Simulation summary

r2SCAN predicts that a Zn atom (neighbours O at 1.93, 1.94, 1.99 and 2.06 Å; nearest metal In at 2.96 Å; 2.71 Å from the defect) at interstitial H (charge +1; as a hydroxyl; nearest metals Ga at 2.4 Å, Zn at 2.7 Å, Zn at 2.8 Å, Zn at 2.9 Å and Ga at 3.0 Å) in amorphous In-Ga-Zn oxide (In:Ga:Zn = 3:1:1) (remark: such values missed their lab check; a learned potential made the glass) has a C_Q(⁶⁷Zn) of -16.4 MHz and an asymmetry parameter η of the electric field gradient tensor of 0.64. PBEsol predicts that the band of the antisymmetric C-H stretch of CH3 bonded to N (2 modes per cell) at the reacting site before the step NMe2* + H* → HNMe2 (earlier: HNMe2 dissociates at a bond to H) on pristine Ru(0001) slab (cell area 1.0 nm²) has a mean bond length ⟨r⟩ of the stretching bonds of 1.108 angstrom. PBEsol ΔSCF on HSE06 geometries gives an O atom (bonded to 2 Si at 1.63 to 1.65 Å with an angle of 132°; 3.1 Å from the defect's centre; 1.4 Å into the amorphous SiO2 from the interface) at a Si dangling bond (backed by three Si, a centre of the Pb family) (charge 0; spin moment 1 μB; 0.9 Å into the Si from the interface) in a stack of SiO2 on Si(001) under 1.5% biaxial tension (remark: atoms' shifts narrowly missed their lab check; one small model of the interface) an O 1s initial-state shift with respect to the average binding energy in the interior of the amorphous SiO2 without the defect of -0.04 eV and a final-state contribution to the O 1s core-level shift relative to the mean line inside defect-free amorphous SiO2 of -0.89 eV. LDA on r2SCAN+rVV10 geometries gives In_Al substitutional defect at the 180° DW on (11-20) in wz-AlN (inversion domain boundary of armchair type, q = 0, areal defect density 1/(107 Å²)) (remark: not checked against measurements) a defect–domain-wall binding energy (positive = attractive) of 0.011 eV and a magnitude of the energy change of the defect from one domain to the other of 0.000 eV. r2SCAN predicts that O on N's site in BN in F-43m (charge +1) (remark: such values missed their lab check, which had only other elements) has a B 1s ΔBE (initial state, defective minus perfect crystal, 4-atom average at 1.6 Å from the defect center) of 1.57 eV. TASK on r2SCAN geometries gives crystalline germanium (Fd-3m) with 2.0×10²⁰ cm⁻³ of carbon impurities occupying 0.463% of the lattice sites (neutral dopants in a periodic supercell, undoped r2SCAN lattice parameters, without SOC, CBM taken at L) (remark: not checked against measurements) an energy of the lowest split conduction-band-edge level in the doped crystal relative to the undoped edge of -0.143 eV, a spectral weight of the lowest level of the split conduction band edge of 21 %, a shift with doping of the next-to-lowest level of the split conduction band minimum (CBM) of -0.011 eV and a spectral weight (split conduction band edge, 2nd-lowest level) of 74 %. r2SCAN gives Pd on Si's site in diamond cubic Si in Fd-3m (net spin 1 μB at charge +1 and 0 μB at charge 0) (remark: the spin is unsure; this method missed its lab check) a (+/0) charge transition level above the VBM of 0.20 eV and a (+/0) charge transition level below the CBM of 0.58 eV. Experiment gives Si (Fd-3m) a defect level above the valence band of 0.3 eV (for Pd, donor, substitutional, activation energy) and a defect level above the valence band of 0.33 eV (for Pd, donor, substitutional). B2GP-PLYP-D3(BJ)//ωB97X-D3(BJ) predicts that the gas-phase dissociative ionization e⁻ + IrCp(C2H4) → Ir(C2H4)⁺ + Cp + 2 e⁻ (remark: not checked against measurements) has a thermochemical threshold at 0 K of 11.70 eV. HSE06 gives a substitutional Si impurity at the Ga site in CuAu-I ordered InGaAs2 (ordered alloy, lowest-energy configuration for each charge state) (remark: not checked against measurements) a change in defect formation energy at -1.5% volumetric strain under hydrostatic deformation, charge state +1, Fermi level at the VBM of -16 meV, a change in defect formation energy at +1.5% volumetric strain under hydrostatic deformation, charge state +1, Fermi level at the VBM of 15 meV, a change in defect formation energy at -2% biaxial strain in the (001) plane for charge state +1, with the Fermi level at the VBM of 37 meV, a change in defect formation energy at +2% biaxial strain in the (001) plane for charge state +1, with the Fermi level at the VBM of 5 meV, a ΔE_form (-1% strain, uniaxial stress ∥ [100] of tetragonal cell, q = +1, EF at VBM) of 47 meV and a ΔE_form (+1% strain, uniaxial stress ∥ [100] of tetragonal cell, q = +1, EF at VBM) of 27 meV. r2SCAN predicts that a substitutional Cr impurity at the C site in 3C-silicon carbide in F-43m has a Q_Bader(Cr), q = +3 of 0.63 e, a Q_Bader(Cr), q = +2 of 0.54 e, a Q_Bader(Cr), q = +1 of 0.34 e and a Q_Bader(Cr), q = 0 of 0.02 e. ωB97M-V//ωB97X-D3(BJ) gives the gas-phase release of a singly charged iodine cation from LuI2⁺ to form LuI (remark: not checked against measurements; includes a large, rough spin-orbit shift) an energy of dissociation at 0 K of 6.43 eV. optB88-vdW//rev-vdW-DF2 gives the reaction Ti(NH)Br* + H* → Ti(NH)* + HBr* on N/Ti-terminated TiN(100) (remark: the same calculation in rev-vdW-DF2 missed its lab check; freeing the products takes more than this barrier; only an estimate, as no saddle converged; a reactant or product has no intact minimum) a reaction barrier referenced to the separately adsorbed reactants of 2.79 eV.